Calculated properties

F2Mn2O in I-42d / r2SCAN+U / theoretical density 4.45 g cm⁻³ / energy above the lowest-energy combination of other phases 26 meV atom⁻¹